According to r2SCAN, the point defect I_S (site 1 of 3) in TaMoS₃Se (Cm, #8) (1 out of 18) (remark: doubtful: it includes the strain energy of another functional's geometry) has a substitution energy of 0.77 eV. According to MS-B86bl, the point defect Hg_Al in La₂Ni₄AlP₃ (P4̄m2, #115) (1 out of 4) has a density of states within about 0.4 eV of the Fermi energy of 0.557 states/eV per atom. According to PET-OMAD-S (machine-learned potential), the point defect In_Al in ZrRhAl₂ (P4/mmm, #123) (1 out of 16) has a substitution energy of 0.97 eV. At the AM05 level, Mg₁₀LaPd₂ (P1̄, #2) shows a density of states within about 0.4 eV of the Fermi energy of 0.513 states/eV per atom. At the LDA level, a (100) slab of Y₂Sb (P4/nmm, #129) (film 11.0 angstroms in thickness) (remark: doubtful: it includes the strain energy of another functional's geometry) shows a surface energy per unit area of 1.24 J m-2. At the PBEsol level, the point defect Pb_Ge (site 1 of 3) in MgLa₂Ir₃Ge₄ (C222, #21) (1 out of 12) shows a substitution energy of 1.87 eV. At the HISS level, Sr₂Au₃Ga₆ (P6̄2m, #189) shows a density of states within about 0.4 eV of the Fermi energy of 0.329 states/eV per atom. According to HSEsol, CoNi₂Al₄ (R3̄m, #166) has a density of states within about 0.4 eV of the Fermi energy of 0.169 states/eV per atom. At the r2SCAN level, a (101̄0) slab of CaZnSn (P6₃mc, #186) (film 12.0 angstroms in thickness) shows an electron work function of 4.21 eV. At the r2SCAN level, a slab cut parallel to the (100) plane of Mg₄Pt₂Ga₃ (thickness ≈ 14 Å, indices referred to the ordered cell, Al substituted for the outermost Mg) shows an electron work function of 4.19 eV. At the r²SCAN+D3(BJ) level, a (110) slab of AgAlO₂ (silver aluminate) (I4̄2d, #122) (film 10.5 angstroms in thickness) shows an ionization potential of 6.04 eV. According to r2SCAN, a (100) slab of Cs₂MgBr₄ (I4/mmm, #139) (film 10.7 angstroms in thickness) has an ionization potential of 5.62 eV.